{"compound": "orthorhombic NaSi2N3", "space_group": "Cmc2_1", "method": "rSCAN", "calculated band gap [eV]": 4.92}
{"compound": "TaNbWP3", "space_group": "P3m1", "system": "neutral P-on-W antisite, 24-atom cell", "method": "LAK", "density of states within about 0.4 eV of the Fermi level [states/eV per atom]": 0.280}
{"compound": "monoclinic ordered Sb2S1.5Te1.5", "space_group": "C2/m", "system": "(010) slab, 4.1 Å slab", "method": "DFT-PBE", "mean distance to the nearest neighbour [Å]": 2.571, "distance between the film's outermost nuclei [Å]": 4.552, "shortest distance between two atoms [Å]": 2.434}
{"compound": "trigonal ordered In0.5Ga0.5P0.5As0.5", "space_group": "P3m1", "system": "(11-20) slab, 8.3 Å slab", "method": "DFT-PBE", "electron affinity [eV]": 3.89}
{"compound": "rhombohedral ordered LiCl0.6Br0.4", "space_group": "R-3m", "system": "(11-20) slab, 3.6 Å slab", "method": "DFT-PBE", "ionization potential [eV]": 6.82}
{"compound": "HT-clinoenstatite magnesium metasilicate", "system": "(001) slab, 9.9 Å slab", "method": "DFT-PBE", "surface energy [J/m2]": 1.06}
{"compound": "hexagonal mercury (Hg)", "space_group": "P6/mmm", "system": "(11-20) slab, 11.2 Å slab", "method": "DFT-PBEsol", "remark": "doubtful: it includes the strain energy of another functional's geometry", "surface energy [J/m2]": 0.40}
{"compound": "α-cesium chloride", "method": "DFT-PBE", "calculated band gap [eV]": 5.35, "experiment": "band gap = 8.3 eV"}
{"compound": "cubic strontium fluoride", "system": "(311) slab, 10.6 Å slab", "method": "HSE06@PBE", "electron affinity [eV]": 1.33}
{"compound": "hexagonal cadmium selenide", "system": "(10-10) slab, 15.2 Å slab", "method": "HSE06@PBE", "calculated band gap [eV]": 1.71, "experiment": "bulk CdSe (α, P63mc): band gap = 1.74 eV (298 K)"}
{"compound": "Au3In", "space_group": "Pmmn", "system": "(100) surface, 4.7 Å film", "method": "DFT-PBE", "remark": "doubtful: it includes the strain energy of another functional's geometry", "surface energy [J/m2]": 0.69}
{"compound": "monoclinic hafnium oxide", "space_group": "P2_1/c", "system": "(001) slab, 5.2 Å slab", "method": "DFT-PBE", "mean distance to the nearest neighbour [Å]": 1.992, "distance between the film's outermost nuclei [Å]": 4.493, "shortest distance between two atoms [Å]": 1.981}